Simulation summary

crystal, system, method, remark, electron affinity [eV]
WS₂, "ultrathin sheet, biaxially strained in plane by -2%", DFT (PBE), -, 3.69
Pt₂SnSe₆, ultrathin sheet, DFT-LDA, -, 4.50
ordered BiSbSe₀.₅STe₁.₅, ultrathin sheet, HSEsol, -, 4.82
HfSe₂, ultrathin sheet, HSE06 hybrid DFT, -, 4.78
PtZrS₄, ultrathin sheet, DFT (PBE), -, 5.22
ordered ZrS₀.₅Se₁.₅, ultrathin sheet, r2SCAN meta-GGA, -, 5.57
BiNaCl₄, ultrathin sheet, LAK, -, 4.46
SnBiGaSe4, sheet, DFT-LDA, doubtful, 5.22
SnMgO2, "sheet, +3% uniaxial strain along a shortest lattice vector, other dimensions held", HSEsol, doubtful, 1.23
Bi₃SbSe₆, ultrathin sheet, HSE06@PBE, -, 4.80
HfSeO, "ultrathin sheet, biaxially strained in plane by +0.5%", r2SCAN meta-GGA, doubtful, 2.26
SnCdI₄, "ultrathin sheet, using the PbSnI₄ cell parameters", SCAN, -, 4.01
ordered AlSe₀.₅S₀.₅, ultrathin sheet, DFT (PBE), doubtful, 3.79
HfSSe, ultrathin sheet, DFT-LDA, doubtful, 5.24
TlF, sheet, r2SCAN meta-GGA, -, 2.03
CPH₆F, ultrathin sheet, DFT (PBEsol), doubtful, 2.60
InTe, ultrathin sheet, HSE03, -, 3.90
BiSBr, ultrathin sheet, DFT (PBE), -, 4.95
Zr4SSe7, "sheet, +3% biaxial strain in its plane", DFT (PBE), -, 5.06
GeSSe, "ultrathin sheet, using the SnSSe cell parameters", r2SCAN meta-GGA, doubtful, 6.24
ZrHf₂S₂Se₄, "ultrathin sheet, ΔL/L0 = +2.25% along the in-plane direction orthogonal to a shortest lattice vector, other dimensions clamped", DFT (PBEsol), -, 5.07
GeSe, "sheet, +6% biaxial strain in its plane", HSE06@PBE, -, 3.60
ZrSSe, ultrathin sheet, HSE06@PBE, doubtful, 4.67
CrWO₆, ultrathin sheet, DFT (PBEsol), doubtful, 8.02